Calculated properties

DFT-HSE06 run on MgCu2In in P63/mmc, Ag substituting for Cu, 1 in 12 finished: energy of substitution = 0.06 eV
DFT-HSE06 run on indium(III) phosphate (InPO4) in I4_1/amd, tetragonal, germanium replacing indium, site fraction 1/6 (remark: doubtful: it includes the strain energy of another functional's geometry) finished: energy of substitution = 2.98 eV
DFT-r2SCAN run on trititanium aluminide (Ti3Al) in I4/mmm, tetragonal, zinc replacing aluminum, site fraction 1/9 finished: energy of substitution = 0.58 eV
DFT-r2SCAN run on Hf2CuAs4 in P-4m2, tetragonal, nickel replacing copper, site fraction 1/4 finished: density of states within about 0.4 eV of the Fermi energy = 0.243 states/eV per atom
LDA+U run on Co2TeO3Cl2, selenium replacing oxygen (site 2 of 2) in a sheet, site fraction 1/12 finished: net spin magnetization integrated over the cell = 24 Bohr magnetons, largest on-site spin moment = 2.632 Bohr magnetons
DFT-r2SCAN run on Ca2Pd2In3, (110) film, slab thickness of about 8 Å, indexed in the ordered cell, Ca atoms nearest the surface replaced with Li finished: electron work function = 4.03 eV
DFT-r2SCAN run on TiNiAg in I4mm, tetragonal finished: density of states within about 0.2 eV of the Fermi energy = 0.389 states/eV per atom, average Fermi velocity = 4.118 10⁵ m/s
DFT-r2SCAN run on Pd6Ge2Sb in P-62m, (10-10) surface, 18.5 Å film finished: density of states within about 0.2 eV of the Fermi energy = 0.211 states/eV per atom
TM run on Co3Pd in I4/mmm, tetragonal, (100) face, 3.6 Å thick finished: computed energy gap = 0.00 eV
HSE06+D3 run on AuAsTe in Pca2_1, orthorhombic, sheet, 2-layer slab finished: electron affinity χ = 4.12 eV
HSE03 run on ZrPtAl in P-62c, hexagonal, gold replacing platinum (next to 6 Al and 3 Zr), site fraction 1/12 finished: density of states within about 0.4 eV of the Fermi energy = 0.330 states/eV per atom
DFT-r2SCAN run on zinc-blende aluminium phosphide in F-43m, cubic, palladium replacing aluminum, site fraction 1/27 (remark: doubtful) finished: energy of substitution = 2.72 eV
r2SCAN+rVV10+SOC run on CdHg3STe3 in R3m, rhombohedral, gallium replacing cadmium, site fraction 1/4 (remark: doubtful: it includes the strain energy of another functional's geometry) finished: energy of substitution = 0.69 eV
DFT-PBEsol run on InAl3GaSb5 in Cm, monoclinic (remark: doubtful) finished: average electron effective mass = 0.05 m_e
MACE-MPA-0 (machine-learned potential) run on Na2TlPO4 in I-42m, tetragonal, (100) face, 5.6 Å thick finished: surface energy γ = 0.32 J/m2
EAM (force field) run on Ti5CuAl4 in P4/mmm finished: elastic stiffness c44 = 33.49 GPa, VRH Poisson's ratio = 0.348, polycrystalline longitudinal sound velocity = 5.217 km s⁻¹, transverse acoustic velocity vT in polycrystalline form = 2.517 km s⁻¹, Debye temperature from elastic constants = 328.6 K